Simulation summary

Calculations on a defect pair of lithium incorporated on the aluminum sublattice and silicon incorporated on the aluminum sublattice in wurtzite AlN (P6_3mc) (charge 0, spin 1/2, about C1 symmetry, nucleus: Al with 4 N at 1.87 to 1.91 Å, 1.89 Å from the atom with the most spin, the lower in isotropic coupling's size of 2 such) with DD-PBE0 on HSE06 geometries (remark: the isotropic part lacks core polarization) yield a ²⁷Al isotropic hyperfine coupling constant of -26.4 MHz and a b(²⁷Al) = (A∥ − A_iso)/2 of 0.95 MHz.